Computed values

* Si(100)-(2×1), with one Cl on each dimer atom, etch step (*Si)2(*SiCl)SiCl + HCl(g) → (*Si)(*SiCl)SiCl2 + *SiH (HCl breaking the Si-Si back bond), 1.18 nm² cell: ωB97M-V//r2SCAN+rVV10 with a CCSD(T) cluster correction (remark: not checked against measurements) E_ads of the reactant prior to reaction (more negative = stronger binding) -0.15 eV, reaction energy from the separated reactants to the product 0.15 eV
* HCP Ru (0001)/BCC Mo (110) heterostructure, intermixed interface with ~25% of atoms randomly swapped between its two planes, lowest-energy of 3 small models, bottom crystal first, 15:14 matched surface cells, up to 1.4% strain, close-packed rows mutually rotated by 11°: r²SCAN (remark: the mixing is imposed, and needn't be stable) shortest Ru–Mo bond length at the Ru(bottom)/Mo(top) interface 2.45 Å
* hydroxylated m-HfO2(-111) with terminal and bridging OH coverages of 2.3 and 2.3 nm⁻², N atom (bonded to 2 C, and to Hf of the surface) of intact adsorbed imidazole, at a coverage of 0.76/nm²: r2SCAN on r2SCAN+rVV10 geometries Bader charge on N in the ground state -1.36 e, Bader charge of N with the core hole (hole charge included) -1.20 e, gain in QTAIM electron population of the adsorbate due to the core hole (exaggerates the charge transfer) 0.15
* gas-phase dissociative ionization e⁻ + TiCp2Cl2 → TiCp2Cl + Cl⁺ + 2 e⁻: B2GP-PLYP-D3(BJ)//ωB97X-D3(BJ) (remark: not checked against measurements) 0 K thermochemical limit for the reaction 16.42 eV
* C2H2/Rh(211) adsorption system: rev-vdW-DF2 ΔE_ZPE upon adsorption 0.07 eV, adsorbate net charge from Bader charge analysis -0.33 e, ΔΦ (after minus before adsorption) at one adsorbate per 1.07 nm² -0.20 eV, highest harmonic wavenumber of the adsorbate 2968 1/cm
* cadmium sulphide (space group P63mc), I1-type BSF on (0001), ε_∥ = −2% (biaxial, in-plane, tension positive), repeat distance 52 Å: r²SCAN (remark: not checked against measurements) calculated band-gap shrinkage 0.006 eV, VBM shift relative to the perfect crystal 0.001 eV, ΔE_c relative to the perfect crystal (positive = higher in energy) -0.005 eV
* clean copper (100) surface, ordered monolayer of the phosphonic acid C12H11O3P (R-PO(OH)2 → RPO3H* + ½ H2, R = biphenyl-4-yl), coverage 5.26 molecules nm⁻², 2 per surface cell: optB88-vdW on rev-vdW-DF2 geometries (remark: not checked against measurements; a proton has passed between the heads, so the equation gives their average form) ΔE_rxn per molecule (vs uncoated surface + gas, negative if favourable) -2.38 eV
* polar orthorhombic (Pca21) ZrO2 with Y on 6.25% of the cation sites and compensating vacancies on 1.56% of the O sites, with the dopants filling adjacent cation planes in turn, normal to the polar phase's b axis, stress-free, Zr30Y2O63 cell: r2SCAN+rVV10 mean Born dynamical charge of Y 4.00 e, mean Born dynamical charge of Zr 5.34 e, mean Born dynamical charge of O -2.67 e
* amorphous SiBCN with 8% H (modelled as Si28B24N54C8H10), reaction B-C + HF → B-F + H-C of one molecule with one B-C bond, at one 1.59 Å bond picked for a low transition state, with the attacked B bonded to 2 N and 1 C, and the leaving C to 3 B and 1 Si at angles of 99°, 116° and 126° to the bond: PBE0-D3(BJ) on r2SCAN+rVV10 geometries (remark: the same calculation in r2SCAN+rVV10 missed its lab check on reaction energies; the glass is a bond-switching model; this glass's gap and easiest reactions may be those of defects) Δ_rE relative to the infinitely separated molecule and glass, negative if exoergic -2.00 eV
* TS of the addition reaction WO2Cl2(g) + CH3OH(g) → WO(CH3O)(OH)Cl2(g), on the singlet surface: ωB97X-D3(BJ) absolute value of the imaginary frequency 1528 1/cm, Hirshfeld partial charge summed over the first reactant's atoms -0.07 e
* In2O3 (Ia-3) with Sb on 6.25% of the In sites (1.9×10²¹ cm⁻³), periodic array of neutral dopants, site beside 6 O, at the undoped r2SCAN lattice, no spin-orbit coupling: LAK on r2SCAN geometries (remark: not checked against measurements; one dopant per cell can't show mixed charge states) number of free carriers per dopant atom in the host bands 0.00
* MoI adsorbed on Mo(110) with an O precoverage of 6.2 nm⁻², 1.12 nm² of surface per periodic cell: r2SCAN+rVV10//rev-vdW-DF2 (remark: the same calculation in rev-vdW-DF2 missed its lab check on clean surfaces; an adsorbed state may be short-lived) weakening of adsorption relative to the clean surface (positive if weaker) 1.25 eV
* bixbyite indium(III) oxide, N-F pair (N_O–F_i), charge -1, spin 1/2, about C1 symmetry, nucleus: F with 4 In at 2.22 to 2.41 Å and 4 O at 2.44 to 2.53 Å, part of the defect, 4.14 Å from the atom with the most spin: DD-PBE0 on HSE06 geometries (remark: a lower, rearranged state exists) a_iso(¹⁹F) -4.40 MHz, anisotropic hf coupling A_aniso of ¹⁹F (A∥ = A_iso + 2A_aniso) 0.63 MHz, net spin within the atom's Voronoi cell -0.001 electrons
* N/CoAl(110) adlayer system with atomic N on the mixed Al/Co termination, 0.91 nm² of surface per periodic cell: RPBE//rev-vdW-DF2 (remark: not checked against measurements; the program warned about an electronic state) average formation energy per adsorbate at a coverage of 4.4 nm⁻², relative to gas-phase N2 -0.01 eV, average formation energy per adsorbate at a coverage of 6.6 nm⁻², relative to gas-phase N2 0.10 eV
* gas-phase dissociative ionization e⁻ + Al(tBu)3 → Al(tBu)2⁺ + tBu + 2 e⁻: ωB97M-V//ωB97X-D3(BJ) (remark: not checked against measurements) 0 K thermochemical limit for the reaction 8.65 eV
* gaseous InCl2(NMe2)⁺, doublet, cation of: dichloro(dimethylamido)indium: ωB97X-D3(BJ) Hirshfeld atomic charge of In 0.81 e, Hirshfeld atomic charge of each Cl -0.12 e, Hirshfeld charge on the NMe2 ligand 0.44 e, Hirshfeld spin population on the In atom 0.03, Hirshfeld spin population per Cl atom 0.00, Hirshfeld α − β electron population of the N(CH₃)₂ fragment 0.97
* H2O/C54-TiSi2(001), clean surface, molecularly adsorbed at 0.64 per nm²: RPBE (remark: not checked against measurements; the thin slab distorts; the surface is metastable, as it has a lower form) E_ads (negative for stable adsorption) -0.56 eV
* elementary step CCO* + * → C2* + O* on Co(0001): optB88-vdW//rev-vdW-DF2 (remark: not checked against measurements) reaction energy with each species adsorbed separately 0.12 eV
* isolated neutral Cr–Au atom pair, lowest electronic state identified: scalar-relativistic r2SCAN E(HOMO) at a distance of 2.2 Å -4.54 eV
* (101) face of α-cristobalite SiO2 bearing 2.4 –OSi(CH3)3 and 2.4 –OH groups per square nanometer, band of the O-H stretch of OH bonded to Si (3 modes per cell), cell covering 1.6 square nanometres: GGA-PBEsol (remark: not checked against measurements; one of several forms of this termination; rough, from few k-points) infrared band strength per cell, summed over the two in-plane axes 640 km/mol
* dangling bond of Ge3≡Ge• type near the Ge(001)/GeO2 interface, at a depth of 1.5 Å in the Ge from interface 2: HSE (remark: one site in one model; shallow levels aren't counted) most stable defect charge state with the Fermi energy at the top of the germanium valence band 0.00 e, thermodynamically stable charge state for E_F at the Ge CBM -1 e
* gas-phase reaction Sn(NMe2) → Sn + NMe2: a collision-limit estimate on ωB97M(2)//PBE0-D3(BJ) (remark: not checked against measurements; spin-orbit coupling is treated only roughly) maximum possible log10 k∞ at 200 °C, k∞ in s⁻¹ -10.2, maximum possible log10 k∞ at 300 °C, k∞ in s⁻¹ -5.7, maximum possible log10 k∞ at 400 °C, k∞ in s⁻¹ -2.4
* OH-terminated a-MoO3 (4.1 OH/nm²) as a model for molybdenum native oxide, MoCl5 adsorbed, in-plane cell area 1.46 nm², pressure of the gas 10 Pa: transition-state theory on HSE06-D3(BJ)//r2SCAN+rVV10 (remark: not checked against measurements; one patch of a glass that a learned potential made) lg θ_eq for molecular adsorption at 250 °C, with no reactions considered -5.1
* adsorbed layer of CN on Si-terminated NbSi2(10-12), 1.53 nm² of surface per periodic cell: optB88-vdW//rev-vdW-DF2 (remark: not checked against measurements; the surface itself rearranges) adlayer energy of formation normalized per adsorbate, 10.4 adsorbates per nm², reference gases CH4, NH3 and H2 2.27 eV